Relaxed structures from a DFT study of the reaction WF6 → WF5* + F* (dissociative adsorption) on bare TiN(100)

They can include metastable forms and reference structures, such as a clean host or a free molecule. Learned potentials proposed many of the starting structures, and made any amorphous part.

A slab (F6N52Ti52W, net moment 1 μB), relaxed in r2SCAN+rVV10 with the first 52 atoms held:
111
Lattice="10.77 0 0 0 10.77 0 0 0 22.5" pbc="T T F"
N 0 0 6
Ti 2.071 0.414 6
N 4.142 0.828 6
Ti 6.214 1.243 6
N 8.285 1.657 6
Ti 10.356 2.071 6
N 1.657 2.485 6
Ti 3.728 2.9 6
N 5.799 3.314 6
Ti 7.87 3.728 6
N 9.942 4.142 6
Ti 1.243 4.557 6
N 3.314 4.971 6
Ti 5.385 5.385 6
N 7.456 5.799 6
Ti 9.527 6.214 6
N 0.828 6.628 6
Ti 2.9 7.042 6
N 4.971 7.456 6
Ti 7.042 7.87 6
N 9.113 8.285 6
Ti 0.414 8.699 6
N 2.485 9.113 6
Ti 4.557 9.527 6
N 6.628 9.942 6
Ti 8.699 10.356 6
Ti 0 0 8.112
N 2.071 0.414 8.112
Ti 4.142 0.828 8.112
N 6.214 1.243 8.112
Ti 8.285 1.657 8.112
N 10.356 2.071 8.112
Ti 1.657 2.485 8.112
N 3.728 2.9 8.112
Ti 5.799 3.314 8.112
N 7.87 3.728 8.112
Ti 9.942 4.142 8.112
N 1.243 4.557 8.112
Ti 3.314 4.971 8.112
N 5.385 5.385 8.112
Ti 7.456 5.799 8.112
N 9.527 6.214 8.112
Ti 0.828 6.628 8.112
N 2.9 7.042 8.112
Ti 4.971 7.456 8.112
N 7.042 7.87 8.112
Ti 9.113 8.285 8.112
N 0.414 8.699 8.112
Ti 2.485 9.113 8.112
N 4.557 9.527 8.112
Ti 6.628 9.942 8.112
N 8.699 10.356 8.112
N 0.006 0.001 10.237
Ti 2.1 0.425 10.213
Ti 6.181 1.252 10.217
N 8.277 1.658 10.242
Ti 10.356 2.066 10.222
N 1.662 2.487 10.24
Ti 3.748 2.893 10.227
Ti 7.844 3.738 10.22
N 9.942 4.141 10.242
Ti 1.268 4.561 10.224
Ti 9.508 6.211 10.222
N 0.831 6.63 10.241
Ti 2.928 7.035 10.215
Ti 7.024 7.847 10.22
N 9.108 8.284 10.239
Ti 0.419 8.704 10.224
N 2.487 9.111 10.24
Ti 4.554 9.537 10.228
N 6.627 9.94 10.244
Ti 8.695 10.353 10.223
N 4.143 0.829 10.265
N 5.798 3.312 10.257
N 3.314 4.967 10.259
N 7.456 5.797 10.255
N 4.97 7.464 10.255
Ti 5.38 5.386 10.388
Ti 8.31 1.654 12.229
Ti 1.656 2.47 12.231
Ti 9.957 4.132 12.23
Ti 0.814 6.639 12.229
Ti 9.117 8.301 12.231
Ti 2.474 9.12 12.231
Ti 6.632 9.957 12.233
Ti 10.76 10.766 12.23
N 2.057 0.41 12.341
N 6.225 1.229 12.339
N 3.714 2.886 12.318
N 7.892 3.715 12.335
N 2.878 7.053 12.334
N 7.055 7.89 12.336
N 4.552 9.537 12.329
N 10.357 2.067 12.381
Ti 5.804 3.24 12.365
N 1.224 4.552 12.362
Ti 3.242 4.975 12.371
N 5.387 5.379 12.381
Ti 7.529 5.81 12.363
N 9.545 6.219 12.363
Ti 4.967 7.503 12.37
N 0.413 8.704 12.38
N 8.702 10.357 12.382
Ti 4.128 0.808 12.569
F 4.11 0.798 14.356
F 5.796 3.428 14.415
F 3.387 5.001 14.429
W 5.375 5.41 14.393
F 7.368 5.793 14.425
F 4.971 7.399 14.433
F 5.378 5.405 16.272

A slab (F6N52Ti52W), relaxed in r2SCAN+rVV10 with the first 52 atoms held:
111
Lattice="10.77 0 0 0 10.77 0 0 0 22.5" pbc="T T F"
N 0 0 6
Ti 2.071 0.414 6
N 4.142 0.828 6
Ti 6.213 1.243 6
N 8.285 1.657 6
Ti 10.356 2.071 6
N 1.657 2.485 6
Ti 3.728 2.9 6
N 5.799 3.314 6
Ti 7.87 3.728 6
N 9.941 4.142 6
Ti 1.243 4.557 6
N 3.314 4.971 6
Ti 5.385 5.385 6
N 7.456 5.799 6
Ti 9.527 6.213 6
N 0.828 6.628 6
Ti 2.9 7.042 6
N 4.971 7.456 6
Ti 7.042 7.87 6
N 9.113 8.285 6
Ti 0.414 8.699 6
N 2.485 9.113 6
Ti 4.557 9.527 6
N 6.628 9.941 6
Ti 8.699 10.356 6
Ti 0 0 8.112
N 2.071 0.414 8.112
Ti 4.142 0.828 8.112
N 6.213 1.243 8.112
Ti 8.285 1.657 8.112
N 10.356 2.071 8.112
Ti 1.657 2.485 8.112
N 3.728 2.9 8.112
Ti 5.799 3.314 8.112
N 7.87 3.728 8.112
Ti 9.941 4.142 8.112
N 1.243 4.557 8.112
Ti 3.314 4.971 8.112
N 5.385 5.385 8.112
Ti 7.456 5.799 8.112
N 9.527 6.213 8.112
Ti 0.828 6.628 8.112
N 2.9 7.042 8.112
Ti 4.971 7.456 8.112
N 7.042 7.87 8.112
Ti 9.113 8.285 8.112
N 0.414 8.699 8.112
Ti 2.485 9.113 8.112
N 4.557 9.527 8.112
Ti 6.628 9.941 8.112
N 8.699 10.356 8.112
N 10.769 0.004 10.243
Ti 2.063 0.414 10.218
N 4.142 0.829 10.237
Ti 6.223 1.267 10.212
Ti 10.329 2.088 10.235
N 1.655 2.484 10.244
Ti 3.744 2.903 10.221
Ti 1.222 4.549 10.227
N 3.315 4.97 10.244
Ti 5.415 5.37 10.225
Ti 9.511 6.191 10.21
N 0.827 6.626 10.236
Ti 2.908 7.043 10.221
N 4.975 7.451 10.237
Ti 7.043 7.857 10.221
N 9.113 8.289 10.241
Ti 0.419 8.694 10.219
N 2.485 9.113 10.234
Ti 4.554 9.527 10.22
N 6.627 9.943 10.236
Ti 8.698 10.383 10.225
N 8.279 1.654 10.262
N 5.807 3.316 10.273
N 9.944 4.146 10.261
N 7.461 5.792 10.273
Ti 7.899 3.708 10.386
Ti 0.012 -0.001 12.239
Ti 4.138 0.809 12.227
Ti 1.675 2.479 12.238
Ti 3.307 4.983 12.235
Ti 0.842 6.647 12.226
Ti 4.954 7.456 12.233
Ti 9.129 8.299 12.229
Ti 2.485 9.113 12.233
Ti 6.616 9.913 12.224
N 6.179 1.217 12.282
N 10.394 2.049 12.327
N 5.37 5.396 12.338
N 9.538 6.254 12.283
N 2.071 0.409 12.374
Ti 8.271 1.587 12.395
N 3.724 2.896 12.386
Ti 5.711 3.302 12.367
N 7.912 3.702 12.43
Ti 10.006 4.166 12.389
N 1.276 4.569 12.362
Ti 7.445 5.891 12.368
N 2.901 7.047 12.381
N 7.04 7.875 12.385
N 0.418 8.7 12.381
N 4.55 9.527 12.38
N 8.705 10.325 12.36
F 7.735 1.531 14.388
F 6.141 3.373 14.35
F 9.844 4.684 14.381
F 7.536 5.457 14.35
W 8.205 3.499 14.45
F 9.696 2.504 15.083
F 7.826 3.747 16.288

A slab (F6N52Ti52W), relaxed in r2SCAN+rVV10 with the first 52 atoms held:
111
Lattice="10.77 0 0 0 10.77 0 0 0 22.5" pbc="T T F"
N 0 0 6
Ti 2.071 0.414 6
N 4.142 0.828 6
Ti 6.213 1.243 6
N 8.285 1.657 6
Ti 10.356 2.071 6
N 1.657 2.485 6
Ti 3.728 2.9 6
N 5.799 3.314 6
Ti 7.87 3.728 6
N 9.941 4.142 6
Ti 1.243 4.557 6
N 3.314 4.971 6
Ti 5.385 5.385 6
N 7.456 5.799 6
Ti 9.527 6.213 6
N 0.828 6.628 6
Ti 2.9 7.042 6
N 4.971 7.456 6
Ti 7.042 7.87 6
N 9.113 8.285 6
Ti 0.414 8.699 6
N 2.485 9.113 6
Ti 4.557 9.527 6
N 6.628 9.941 6
Ti 8.699 10.356 6
Ti 0 0 8.112
N 2.071 0.414 8.112
Ti 4.142 0.828 8.112
N 6.213 1.243 8.112
Ti 8.285 1.657 8.112
N 10.356 2.071 8.112
Ti 1.657 2.485 8.112
N 3.728 2.9 8.112
Ti 5.799 3.314 8.112
N 7.87 3.728 8.112
Ti 9.941 4.142 8.112
N 1.243 4.557 8.112
Ti 3.314 4.971 8.112
N 5.385 5.385 8.112
Ti 7.456 5.799 8.112
N 9.527 6.213 8.112
Ti 0.828 6.628 8.112
N 2.9 7.042 8.112
Ti 4.971 7.456 8.112
N 7.042 7.87 8.112
Ti 9.113 8.285 8.112
N 0.414 8.699 8.112
Ti 2.485 9.113 8.112
N 4.557 9.527 8.112
Ti 6.628 9.941 8.112
N 8.699 10.356 8.112
N 10.766 0.005 10.237
Ti 2.063 0.413 10.221
N 4.144 0.83 10.236
Ti 6.23 1.266 10.209
Ti 10.326 2.087 10.225
N 1.656 2.487 10.244
Ti 3.75 2.908 10.228
Ti 1.228 4.553 10.222
N 3.316 4.973 10.244
Ti 5.412 5.368 10.236
Ti 9.518 6.189 10.213
N 0.828 6.628 10.237
Ti 2.908 7.043 10.218
N 4.972 7.453 10.243
Ti 7.043 7.843 10.225
N 9.114 8.283 10.236
Ti 0.418 8.699 10.22
N 2.486 9.113 10.234
Ti 4.553 9.533 10.219
N 6.629 9.937 10.241
Ti 8.698 10.37 10.222
N 8.28 1.664 10.272
N 5.797 3.31 10.262
N 9.935 4.14 10.274
N 7.462 5.802 10.261
Ti 7.843 3.748 10.387
Ti 0.018 0 12.233
Ti 4.129 0.809 12.226
Ti 1.664 2.474 12.236
Ti 3.297 4.978 12.238
Ti 0.833 6.648 12.227
Ti 4.959 7.458 12.24
Ti 9.126 8.313 12.224
Ti 2.486 9.113 12.233
Ti 6.612 9.928 12.229
N 6.204 1.202 12.282
N 10.372 2.06 12.338
N 5.348 5.408 12.328
N 9.563 6.24 12.283
N 2.07 0.41 12.382
Ti 8.298 1.565 12.366
N 3.695 2.887 12.362
Ti 5.736 3.288 12.392
N 7.83 3.755 12.431
Ti 10.032 4.155 12.368
N 1.247 4.561 12.387
Ti 7.468 5.87 12.391
N 2.9 7.047 12.374
N 7.037 7.901 12.36
N 0.421 8.7 12.381
N 4.553 9.527 12.381
N 8.702 10.352 12.385
F 8.206 1.995 14.35
F 5.896 2.765 14.385
F 9.599 4.081 14.352
F 8.003 5.918 14.386
W 7.534 3.951 14.451
F 6.044 4.946 15.084
F 7.91 3.694 16.288

A slab (F6N52Ti52W), relaxed in r2SCAN+rVV10 with the first 52 atoms held:
111
Lattice="10.77 0 0 0 10.77 0 0 0 22.5" pbc="T T F"
N 0 0 6
Ti 2.071 0.414 6
N 4.142 0.828 6
Ti 6.214 1.243 6
N 8.285 1.657 6
Ti 10.356 2.071 6
N 1.657 2.485 6
Ti 3.728 2.9 6
N 5.799 3.314 6
Ti 7.87 3.728 6
N 9.942 4.142 6
Ti 1.243 4.557 6
N 3.314 4.971 6
Ti 5.385 5.385 6
N 7.456 5.799 6
Ti 9.527 6.214 6
N 0.828 6.628 6
Ti 2.9 7.042 6
N 4.971 7.456 6
Ti 7.042 7.87 6
N 9.113 8.285 6
Ti 0.414 8.699 6
N 2.485 9.113 6
Ti 4.557 9.527 6
N 6.628 9.942 6
Ti 8.699 10.356 6
Ti 0 0 8.112
N 2.071 0.414 8.112
Ti 4.142 0.828 8.112
N 6.214 1.243 8.112
Ti 8.285 1.657 8.112
N 10.356 2.071 8.112
Ti 1.657 2.485 8.112
N 3.728 2.9 8.112
Ti 5.799 3.314 8.112
N 7.87 3.728 8.112
Ti 9.942 4.142 8.112
N 1.243 4.557 8.112
Ti 3.314 4.971 8.112
N 5.385 5.385 8.112
Ti 7.456 5.799 8.112
N 9.527 6.214 8.112
Ti 0.828 6.628 8.112
N 2.9 7.042 8.112
Ti 4.971 7.456 8.112
N 7.042 7.87 8.112
Ti 9.113 8.285 8.112
N 0.414 8.699 8.112
Ti 2.485 9.113 8.112
N 4.557 9.527 8.112
Ti 6.628 9.942 8.112
N 8.699 10.356 8.112
N 0 0 10.234
Ti 2.07 0.423 10.218
N 4.141 0.83 10.243
Ti 6.205 1.264 10.227
N 8.283 1.658 10.236
Ti 10.351 2.067 10.218
N 1.66 2.487 10.243
Ti 3.745 2.926 10.235
Ti 7.847 3.744 10.209
N 9.945 4.143 10.241
Ti 1.27 4.558 10.224
Ti 9.513 6.213 10.221
N 0.83 6.628 10.236
Ti 2.924 7.033 10.213
Ti 7.027 7.841 10.225
N 9.108 8.281 10.237
Ti 0.414 8.702 10.22
N 2.486 9.113 10.237
Ti 4.56 9.512 10.221
N 6.626 9.941 10.244
Ti 8.7 10.348 10.221
N 5.803 3.311 10.262
N 3.311 4.977 10.262
N 7.449 5.795 10.273
N 4.973 7.449 10.273
Ti 5.365 5.357 10.386
Ti 0 0.001 12.233
Ti 4.135 0.812 12.238
Ti 8.304 1.643 12.226
Ti 1.655 2.474 12.239
Ti 9.955 4.127 12.229
Ti 0.8 6.64 12.224
Ti 9.113 8.303 12.233
Ti 2.466 9.117 12.227
Ti 6.639 9.949 12.235
N 3.705 2.861 12.327
N 7.91 3.718 12.282
N 2.873 7.077 12.283
N 7.053 7.886 12.338
N 2.066 0.415 12.374
N 6.225 1.21 12.361
N 10.356 2.068 12.381
Ti 5.824 3.25 12.39
N 1.212 4.551 12.359
Ti 3.244 4.983 12.393
N 5.358 5.344 12.43
Ti 7.547 5.813 12.367
N 9.531 6.216 12.385
Ti 4.958 7.545 12.367
N 0.413 8.705 12.38
N 4.552 9.532 12.386
N 8.703 10.355 12.381
F 6.343 3.411 14.383
F 3.19 5.518 14.387
F 7.116 5.72 14.35
F 5.03 7.114 14.351
W 5.158 5.05 14.451
F 4.163 3.559 15.085
F 5.408 5.428 16.288

A slab (F6N52Ti52W), relaxed in r2SCAN+rVV10 with the first 52 atoms held:
111
Lattice="10.77 0 0 0 10.77 0 0 0 22.5" pbc="T T F"
N 0 0 6
Ti 2.071 0.414 6
N 4.142 0.828 6
Ti 6.213 1.243 6
N 8.285 1.657 6
Ti 10.356 2.071 6
N 1.657 2.485 6
Ti 3.728 2.9 6
N 5.799 3.314 6
Ti 7.87 3.728 6
N 9.941 4.142 6
Ti 1.243 4.557 6
N 3.314 4.971 6
Ti 5.385 5.385 6
N 7.456 5.799 6
Ti 9.527 6.213 6
N 0.828 6.628 6
Ti 2.9 7.042 6
N 4.971 7.456 6
Ti 7.042 7.87 6
N 9.113 8.285 6
Ti 0.414 8.699 6
N 2.485 9.113 6
Ti 4.557 9.527 6
N 6.628 9.941 6
Ti 8.699 10.356 6
Ti 0 0 8.112
N 2.071 0.414 8.112
Ti 4.142 0.828 8.112
N 6.213 1.243 8.112
Ti 8.285 1.657 8.112
N 10.356 2.071 8.112
Ti 1.657 2.485 8.112
N 3.728 2.9 8.112
Ti 5.799 3.314 8.112
N 7.87 3.728 8.112
Ti 9.941 4.142 8.112
N 1.243 4.557 8.112
Ti 3.314 4.971 8.112
N 5.385 5.385 8.112
Ti 7.456 5.799 8.112
N 9.527 6.213 8.112
Ti 0.828 6.628 8.112
N 2.9 7.042 8.112
Ti 4.971 7.456 8.112
N 7.042 7.87 8.112
Ti 9.113 8.285 8.112
N 0.414 8.699 8.112
Ti 2.485 9.113 8.112
N 4.557 9.527 8.112
Ti 6.628 9.941 8.112
N 8.699 10.356 8.112
N 0 0.001 10.236
Ti 2.066 0.422 10.223
N 4.148 0.828 10.246
Ti 6.241 1.252 10.212
Ti 10.323 2.066 10.216
N 1.653 2.489 10.242
Ti 3.747 2.921 10.223
Ti 7.853 3.711 10.231
N 9.937 4.142 10.244
Ti 1.252 4.56 10.22
Ti 9.501 6.207 10.224
N 0.827 6.629 10.244
Ti 2.926 7.03 10.217
Ti 7.029 7.857 10.214
N 9.11 8.291 10.244
Ti 0.422 8.699 10.225
N 2.487 9.111 10.239
Ti 4.56 9.509 10.225
N 6.629 9.939 10.24
Ti 8.695 10.379 10.22
N 8.285 1.657 10.267
N 5.8 3.31 10.26
N 3.312 4.971 10.253
Ti 5.396 5.405 10.341
N 7.46 5.796 10.258
N 4.973 7.458 10.26
Ti 0.004 0.002 12.232
Ti 4.111 0.823 12.231
Ti 1.66 2.481 12.228
Ti 9.935 4.139 12.231
Ti 0.82 6.634 12.231
Ti 9.131 8.286 12.227
Ti 2.485 9.119 12.232
Ti 6.626 9.957 12.228
N 6.209 1.232 12.347
N 10.367 2.074 12.346
N 3.714 2.88 12.347
Ti 5.828 3.219 12.345
N 7.889 3.72 12.32
N 5.378 5.338 12.3
N 2.876 7.062 12.331
N 7.064 7.904 12.322
N 4.55 9.561 12.347
N 8.707 10.347 12.339
N 2.071 0.416 12.385
N 1.232 4.557 12.36
Ti 3.268 4.978 12.356
Ti 7.449 5.839 12.394
N 9.547 6.221 12.355
Ti 4.987 7.447 12.434
N 0.414 8.7 12.382
Ti 8.319 1.644 12.57
W 5.415 5.586 14.324
F 8.324 1.628 14.359
F 5.765 3.601 14.372
F 3.47 5.096 14.417
F 7.388 5.874 14.464
F 5 7.537 14.499
F 5.395 5.587 16.222

A slab (F6N52Ti52W, net moment 1 μB), relaxed in r2SCAN+rVV10 with the first 52 atoms held:
111
Lattice="10.77 0 0 0 10.77 0 0 0 22.5" pbc="T T F"
N 0 0 6
Ti 2.071 0.414 6
N 4.142 0.828 6
Ti 6.213 1.243 6
N 8.285 1.657 6
Ti 10.356 2.071 6
N 1.657 2.485 6
Ti 3.728 2.9 6
N 5.799 3.314 6
Ti 7.87 3.728 6
N 9.941 4.142 6
Ti 1.243 4.557 6
N 3.314 4.971 6
Ti 5.385 5.385 6
N 7.456 5.799 6
Ti 9.527 6.213 6
N 0.828 6.628 6
Ti 2.9 7.042 6
N 4.971 7.456 6
Ti 7.042 7.87 6
N 9.113 8.285 6
Ti 0.414 8.699 6
N 2.485 9.113 6
Ti 4.557 9.527 6
N 6.628 9.941 6
Ti 8.699 10.356 6
Ti 0 0 8.112
N 2.071 0.414 8.112
Ti 4.142 0.828 8.112
N 6.213 1.243 8.112
Ti 8.285 1.657 8.112
N 10.356 2.071 8.112
Ti 1.657 2.485 8.112
N 3.728 2.9 8.112
Ti 5.799 3.314 8.112
N 7.87 3.728 8.112
Ti 9.941 4.142 8.112
N 1.243 4.557 8.112
Ti 3.314 4.971 8.112
N 5.385 5.385 8.112
Ti 7.456 5.799 8.112
N 9.527 6.213 8.112
Ti 0.828 6.628 8.112
N 2.9 7.042 8.112
Ti 4.971 7.456 8.112
N 7.042 7.87 8.112
Ti 9.113 8.285 8.112
N 0.414 8.699 8.112
Ti 2.485 9.113 8.112
N 4.557 9.527 8.112
Ti 6.628 9.941 8.112
N 8.699 10.356 8.112
N -0.001 0 10.234
Ti 2.065 0.421 10.222
N 4.148 0.831 10.245
Ti 6.24 1.264 10.22
Ti 10.32 2.063 10.212
N 1.655 2.486 10.242
Ti 3.749 2.923 10.218
Ti 7.85 3.713 10.226
N 9.94 4.141 10.244
Ti 1.262 4.558 10.225
Ti 9.504 6.205 10.223
N 0.829 6.626 10.242
Ti 2.925 7.029 10.22
Ti 7.03 7.852 10.22
N 9.109 8.288 10.241
Ti 0.418 8.7 10.223
N 2.486 9.111 10.238
Ti 4.559 9.511 10.226
N 6.628 9.941 10.242
Ti 8.696 10.379 10.215
N 8.283 1.659 10.267
N 5.799 3.313 10.256
N 3.314 4.972 10.254
N 7.458 5.793 10.259
N 4.973 7.46 10.254
Ti 5.387 5.389 10.389
Ti -0.001 0 12.23
Ti 4.122 0.812 12.228
Ti 1.661 2.473 12.227
Ti 9.951 4.132 12.231
Ti 0.815 6.636 12.23
Ti 9.124 8.288 12.227
Ti 2.469 9.118 12.231
Ti 6.64 9.96 12.231
N 6.213 1.223 12.342
N 10.368 2.07 12.339
N 3.714 2.879 12.336
N 7.888 3.72 12.321
N 2.879 7.056 12.338
N 7.057 7.891 12.338
N 8.706 10.346 12.337
N 2.067 0.415 12.382
Ti 5.816 3.236 12.361
N 1.225 4.55 12.363
Ti 3.242 4.963 12.364
N 5.383 5.384 12.385
Ti 7.522 5.822 12.37
N 9.545 6.22 12.364
Ti 4.962 7.528 12.367
N 0.413 8.703 12.381
N 4.55 9.548 12.362
Ti 8.307 1.653 12.563
F 8.334 1.624 14.353
F 5.755 3.415 14.415
F 3.393 4.998 14.427
W 5.381 5.402 14.395
F 7.372 5.792 14.43
F 4.989 7.393 14.433
F 5.377 5.406 16.274

A slab (F6N52Ti52W, net moment 1 μB), relaxed in r2SCAN+rVV10 with the first 52 atoms held:
111
Lattice="10.77 0 0 0 10.77 0 0 0 22.5" pbc="T T F"
N 0 0 6
Ti 2.071 0.414 6
N 4.142 0.828 6
Ti 6.213 1.243 6
N 8.285 1.657 6
Ti 10.356 2.071 6
N 1.657 2.485 6
Ti 3.728 2.9 6
N 5.799 3.314 6
Ti 7.87 3.728 6
N 9.941 4.142 6
Ti 1.243 4.557 6
N 3.314 4.971 6
Ti 5.385 5.385 6
N 7.456 5.799 6
Ti 9.527 6.213 6
N 0.828 6.628 6
Ti 2.9 7.042 6
N 4.971 7.456 6
Ti 7.042 7.87 6
N 9.113 8.285 6
Ti 0.414 8.699 6
N 2.485 9.113 6
Ti 4.557 9.527 6
N 6.628 9.941 6
Ti 8.699 10.356 6
Ti 0 0 8.112
N 2.071 0.414 8.112
Ti 4.142 0.828 8.112
N 6.213 1.243 8.112
Ti 8.285 1.657 8.112
N 10.356 2.071 8.112
Ti 1.657 2.485 8.112
N 3.728 2.9 8.112
Ti 5.799 3.314 8.112
N 7.87 3.728 8.112
Ti 9.941 4.142 8.112
N 1.243 4.557 8.112
Ti 3.314 4.971 8.112
N 5.385 5.385 8.112
Ti 7.456 5.799 8.112
N 9.527 6.213 8.112
Ti 0.828 6.628 8.112
N 2.9 7.042 8.112
Ti 4.971 7.456 8.112
N 7.042 7.87 8.112
Ti 9.113 8.285 8.112
N 0.414 8.699 8.112
Ti 2.485 9.113 8.112
N 4.557 9.527 8.112
Ti 6.628 9.941 8.112
N 8.699 10.356 8.112
N 10.769 0.002 10.243
Ti 2.062 0.438 10.223
N 4.146 0.832 10.241
Ti 6.237 1.246 10.216
Ti 10.34 2.091 10.226
Ti 3.71 2.911 10.219
N 5.799 3.314 10.242
Ti 7.892 3.701 10.22
Ti 5.368 5.382 10.226
N 7.458 5.794 10.245
Ti 9.551 6.192 10.218
Ti 2.887 7.016 10.22
N 4.968 7.455 10.238
Ti 7.049 7.876 10.222
N 9.114 8.287 10.241
Ti 0.415 8.68 10.224
N 2.484 9.113 10.242
Ti 4.557 9.524 10.223
N 6.628 9.942 10.234
Ti 8.691 10.391 10.212
N 8.286 1.658 10.267
N 1.651 2.483 10.259
N 9.941 4.143 10.256
N 3.317 4.968 10.255
N 0.829 6.627 10.255
Ti 1.247 4.554 10.389
Ti 4.145 0.818 12.227
Ti 5.818 3.301 12.231
Ti 7.44 5.82 12.228
Ti 4.976 7.473 12.231
Ti 9.101 8.28 12.227
Ti 2.494 9.127 12.23
Ti 6.628 9.942 12.23
Ti 10.76 10.76 12.231
N 6.204 1.235 12.337
N 10.348 2.053 12.321
N 3.749 2.885 12.338
N 7.851 3.728 12.342
N 9.507 6.227 12.337
N 2.913 7.062 12.338
N 8.698 10.344 12.339
N 2.078 0.396 12.364
Ti 1.679 2.42 12.371
Ti 9.864 4.126 12.362
N 1.242 4.559 12.386
Ti 3.385 4.979 12.366
N 5.406 5.391 12.362
Ti 0.819 6.701 12.362
N 7.042 7.875 12.382
N 0.407 8.717 12.364
N 4.56 9.529 12.381
Ti 8.281 1.635 12.563
F 8.253 1.608 14.353
F 1.652 2.562 14.431
F 10.043 4.182 14.416
W 1.261 4.553 14.397
F 3.252 4.949 14.433
F 0.856 6.541 14.424
F 1.261 4.558 16.276

A slab (F6N52Ti52W), relaxed in r2SCAN+rVV10 with the first 52 atoms held:
111
Lattice="10.77 0 0 0 10.77 0 0 0 22.5" pbc="T T F"
N 0 0 6
Ti 2.071 0.414 6
N 4.142 0.828 6
Ti 6.213 1.243 6
N 8.285 1.657 6
Ti 10.356 2.071 6
N 1.657 2.485 6
Ti 3.728 2.9 6
N 5.799 3.314 6
Ti 7.87 3.728 6
N 9.941 4.142 6
Ti 1.243 4.557 6
N 3.314 4.971 6
Ti 5.385 5.385 6
N 7.456 5.799 6
Ti 9.527 6.213 6
N 0.828 6.628 6
Ti 2.9 7.042 6
N 4.971 7.456 6
Ti 7.042 7.87 6
N 9.113 8.285 6
Ti 0.414 8.699 6
N 2.485 9.113 6
Ti 4.557 9.527 6
N 6.628 9.941 6
Ti 8.699 10.356 6
Ti 0 0 8.112
N 2.071 0.414 8.112
Ti 4.142 0.828 8.112
N 6.213 1.243 8.112
Ti 8.285 1.657 8.112
N 10.356 2.071 8.112
Ti 1.657 2.485 8.112
N 3.728 2.9 8.112
Ti 5.799 3.314 8.112
N 7.87 3.728 8.112
Ti 9.941 4.142 8.112
N 1.243 4.557 8.112
Ti 3.314 4.971 8.112
N 5.385 5.385 8.112
Ti 7.456 5.799 8.112
N 9.527 6.213 8.112
Ti 0.828 6.628 8.112
N 2.9 7.042 8.112
Ti 4.971 7.456 8.112
N 7.042 7.87 8.112
Ti 9.113 8.285 8.112
N 0.414 8.699 8.112
Ti 2.485 9.113 8.112
N 4.557 9.527 8.112
Ti 6.628 9.941 8.112
N 8.699 10.356 8.112
Ti 2.048 0.424 10.226
N 4.141 0.831 10.243
Ti 6.233 1.254 10.223
Ti 3.713 2.901 10.221
N 5.801 3.318 10.243
Ti 7.889 3.743 10.222
Ti 1.22 4.535 10.215
N 3.316 4.973 10.244
Ti 5.422 5.392 10.215
Ti 9.501 6.189 10.224
N 0.824 6.62 10.243
Ti 2.904 7.037 10.226
N 4.972 7.457 10.236
Ti 7.046 7.851 10.217
N 9.113 8.281 10.245
Ti 0.414 8.7 10.219
N 2.486 9.114 10.238
Ti 4.555 9.529 10.225
N 6.632 9.941 10.242
Ti 8.711 10.374 10.222
N 8.28 1.663 10.258
Ti 10.346 2.085 10.346
N 1.659 2.485 10.253
N 9.941 4.143 10.259
N 7.456 5.799 10.267
N -0.001 10.764 10.26
Ti 4.139 0.822 12.232
Ti 5.793 3.318 12.229
Ti 3.316 4.987 12.227
Ti 0.834 6.636 12.227
Ti 4.976 7.457 12.232
Ti 9.092 8.274 12.233
Ti 2.511 9.101 12.233
Ti 6.617 9.953 12.229
N 2.092 0.401 12.346
N 10.372 2.029 12.305
N 7.844 3.743 12.312
N 1.261 4.584 12.325
N 5.372 5.385 12.339
N 9.526 6.247 12.33
N 7.038 7.882 12.339
N 8.684 10.338 12.343
Ti 0.021 10.677 12.347
N 6.197 1.242 12.357
Ti 8.27 1.668 12.381
Ti 1.685 2.512 12.364
N 3.74 2.906 12.357
Ti 9.935 4.132 12.427
N 2.903 7.04 12.383
N 0.416 8.688 12.373
N 4.559 9.528 12.384
Ti 7.448 5.806 12.556
W 10.3 2.249 14.329
F 7.408 5.829 14.347
F 10.705 0.266 14.384
F 1.51 2.537 14.433
F 8.367 1.756 14.451
F 9.962 4.203 14.494
F 10.305 2.244 16.225
